HSE06 hybrid DFT run on GaP, gallium monovacancy neighboring a tellurium atom occupying a phosphorus lattice site, charge +1, spin 3/2, about C3v symmetry, nucleus: P with 4 Ga at 2.36 Å, 3.79 Å from the atom with the most spin, mean of 6 alike (remark: the ground state is unsure; the isotropic part lacks core polarization) finished: isotropic ³¹P hyperfine coupling a = 10.8 MHz, axial ³¹P hyperfine coupling b (A∥ = a + 2b) = 6.30 MHz